Crystal, Space group, Functional, Result, experiment
ZrRuNiSi2, I-4m2, MACE-MPA-0 (machine-learned potential), elastic stiffness constant C44 88.42 GPa; ν (Hill average) 0.314; longitudinal wave speed c_L in a polycrystal 6.660 km/s; transverse elastic wave velocity in the polycrystal 3.468 km/s; θ_D from the mean sound velocity 471.3 K, -
rock-salt hafnium nitride, -, GGA-PBE, elastic stiffness constant C44 109.2 GPa; ν (Hill average) 0.265; longitudinal wave speed c_L in a polycrystal 5.857 km/s; transverse elastic wave velocity in the polycrystal 3.313 km/s; θ_D from the mean sound velocity 485.8 K, "C44 = 150 GPa (rock salt), Poisson's ratio = 0.25 (cubic), Debye temperature = 421 K (calorimetric)"
Si3 Sn5, "P3m1, #156", PET-OMAD-S (machine-learned potential), elastic stiffness constant C44 8.67 GPa, -
SnSi2Ge3, P3m1, GFN1-xTB (tight binding), elastic stiffness constant C44 26.30 GPa; ν (Hill average) 0.308; empirical Vickers hardness estimate 4.600 GPa; longitudinal wave speed c_L in a polycrystal 4.986 km/s; transverse elastic wave velocity in the polycrystal 2.625 km/s; θ_D from the mean sound velocity 300.5 K, -